Computed values

Compound; Case; Theory; Remark; Result
adsorbed CH3OH on Si-terminated Mo5Si3(110); -; rev-vdW-DF2; this method missed its lab check; "E_ads (negative if bound) -0.63 eV; formation energy relative to CH4(g), H2O(g) and H2(g) 0.54 eV"
amorphous Si3N4 with 4.3 NH2 and 4.3 NH per nm²; "HfI4 adsorbed on a full inhibitor layer of acetic acid (bound by AcOH + NH2* → C2H3O2* + NH3; 4.3 per nm²), less one molecule per cell,, 1.16 nm² cell"; transition-state theory on r²SCAN+rVV10; "not checked against measurements; one patch of a glass that a learned potential made; the slab has a lower form; with estimated vibrations"; "Arrhenius activation energy of molecular desorption at 250 °C 1.87 eV; log10 of the prefactor of molecular desorption in s⁻¹ at 250 °C 18.7; base-10 logarithm of the rate constant for desorption of the intact molecule in s⁻¹ at 150 °C -3.6; base-10 logarithm of the rate constant for desorption of the intact molecule in s⁻¹ at 250 °C 0.6; base-10 logarithm of the rate constant for desorption of the intact molecule in s⁻¹ at 350 °C 3.5"
V(110) surface; -; DFT (PBEsol); -; workfunction 4.88 eV
non-crystalline In-Zn oxide of metal composition In:Zn = 1:1; "In atom (neighbours O at 2.15, 2.17, 2.19 and 2.24 Å; H at 1.80 Å; nearest metal Zn at 2.96 Å; 1.8 Å from the defect) at interstitial H (charge -1; as H on metal; nearest metals In at 1.8 Å, Zn at 2.3 Å, Zn at 2.7 Å, Zn at 2.9 Å and Zn at 3.0 Å)"; HSE06 on r²SCAN geometries; "such values missed their lab check, which had only other elements; a learned potential made the glass; usually not the lowest form at this charge; includes a lasting rearrangement of the glass"; "C_Q (e²qQ/h) of ¹¹⁵In 236 MHz; EFG tensor asymmetry 0.62"